LAK on r2SCAN geometries run on low-density amorphous structure of InGaZnO₄ at 5.53 grams per cubic centimetre, Ga atom (bonded to 4 O; 3.02 Å from the defect) at an O vacancy (charge +2; the missing O was bonded to 2 In and 2 Ga; nearest metals In at 2.3 Å, Ga at 2.5 Å, In at 2.6 Å, Ga at 3.0 Å and Ga at 3.3 Å) (remark: such values missed their lab check; a learned potential made the glass) finished: ⁷¹Ga quadrupolar coupling constant C_Q = 21.8 MHz
HSE06 on r2SCAN geometries run on amorphous InGaZnO_x (In/Ga/Zn molar ratio 4/2/3), Ga atom (bonded to 4 O at 1.82 to 1.85 Å), non-defective cell, melt-quench realization 1 (remark: such values missed their lab check; a learned potential made the glass) finished: ⁷¹Ga quadrupolar coupling constant C_Q = -7.8 MHz
HSE06 on r2SCAN geometries run on Ga₂O₃ in the amorphous state, Ga atom (bonded to 5 O; 3.37 Å from the defect) at an O vacancy holding two H (charge 0; as two H on metals; the missing O was bonded to 3 Ga; nearest metals Ga at 1.7 Å, Ga at 1.9 Å, Ga at 2.1 Å, Ga at 2.9 Å and Ga at 3.2 Å) (remark: such values missed their lab check; a learned potential made the glass) finished: ⁷¹Ga quadrupolar coupling constant C_Q = 24.2 MHz
LAK on r2SCAN geometries run on amorphous In-Ga-Zn oxide (In:Ga:Zn = 2:2:1), Ga atom (bonded to 4 O at 1.80 to 1.87 Å), defect-free, quenched sample 4 (remark: such values missed their lab check; a learned potential made the glass) finished: ⁷¹Ga quadrupolar coupling constant C_Q = 13.7 MHz
HSE06 on r2SCAN geometries run on amorphous InGaZnO_x (In/Ga/Zn molar ratio 1/2/1), Ga atom (bonded to 4 O; 3.11 Å from the defect) at interstitial H (charge -1; as H on metal; nearest metals Zn at 1.7 Å, In at 2.0 Å, In at 2.6 Å, Zn at 3.0 Å and Ga at 3.1 Å) (remark: such values missed their lab check; a learned potential made the glass; usually not the lowest form at this charge) finished: ⁷¹Ga quadrupolar coupling constant C_Q = 12.2 MHz
HSE06 on r2SCAN geometries run on amorphous In-Ga-O with In:Ga = 1:5, Ga atom (bonded to 4 O; 3.86 Å from the defect) at an O vacancy holding two H (charge +2; as one H on metal and a hydroxyl; the missing O was bonded to 1 In and 3 Ga; nearest metals Ga at 1.9 Å, Ga at 2.2 Å, Ga at 2.3 Å, In at 2.5 Å and Ga at 3.6 Å) (remark: such values missed their lab check; a learned potential made the glass) finished: ⁷¹Ga quadrupolar coupling constant C_Q = 29.6 MHz
HSE06 on r2SCAN geometries run on amorphous InGaZnO_x (In/Ga/Zn molar ratio 3/2/1), Ga atom (bonded to 4 O; 3.26 Å from the defect) at an O vacancy holding two H (charge 0; as two H on metals; the missing O was bonded to 2 In and 1 Zn; nearest metals In at 2.0 Å, Zn at 2.3 Å, In at 2.4 Å, Ga at 2.8 Å and Ga at 3.4 Å) (remark: such values missed their lab check; a learned potential made the glass) finished: ⁷¹Ga quadrupolar coupling constant C_Q = -14.3 MHz
LAK on r2SCAN geometries run on amorphous InGaZnO_x (In/Ga/Zn molar ratio 2/1/1), Ga atom (bonded to 4 O; 3.37 Å from the defect) at an O vacancy (charge 0; the missing O was bonded to 2 Ga and 1 Zn; nearest metals Zn at 1.5 Å, Ga at 1.6 Å, Ga at 2.3 Å, Ga at 2.5 Å and Ga at 3.4 Å) (remark: such values missed their lab check; a learned potential made the glass) finished: ⁷¹Ga quadrupolar coupling constant C_Q = 11.2 MHz
HSE06 on r2SCAN geometries run on amorphous In-Ga-O with In:Ga = 1:1, Ga atom (bonded to 6 O; 3.76 Å from the defect) at an O vacancy (charge 0; the missing O was bonded to 4 In; nearest metals In at 1.7 Å, In at 2.1 Å, In at 2.5 Å, In at 2.6 Å and Ga at 3.8 Å) (remark: such values missed their lab check; a learned potential made the glass; includes a lasting rearrangement of the glass) finished: ⁷¹Ga quadrupolar coupling constant C_Q = 15.4 MHz
r2SCAN with semicore states run on amorphous In-Ga-O with In:Ga = 2:1, Ga atom (bonded to 4 O at 1.81 to 1.91 Å) (the lower in coupling of 2 such), non-defective cell, melt-quench realization 1 (remark: such values missed their lab check; a learned potential made the glass) finished: ⁷¹Ga quadrupolar coupling constant C_Q = 21.5 MHz
DFT (r2SCAN) run on amorphous Ga-Zn oxide (Ga:Zn = 2:1), Ga atom (bonded to 4 O; 2.83 Å from the defect) at an O vacancy (charge +2; the missing O was bonded to 3 Ga; nearest metals Ga at 2.4 Å, Ga at 2.5 Å, Ga at 2.6 Å, Ga at 2.8 Å and Zn at 3.0 Å) (remark: such values missed their lab check; a learned potential made the glass; includes a lasting rearrangement of the glass) finished: ⁷¹Ga quadrupolar coupling constant C_Q = 20.6 MHz, electric-field-gradient (EFG) asymmetry η = 0.33
r2SCAN with semicore states run on amorphous InGaZnO_x (In/Ga/Zn molar ratio 2/1/2), Ga atom (bonded to 5 O at 1.86 to 2.09 Å), non-defective cell, melt-quench realization 1 (remark: such values missed their lab check; a learned potential made the glass) finished: ⁷¹Ga quadrupolar coupling constant C_Q = 28.4 MHz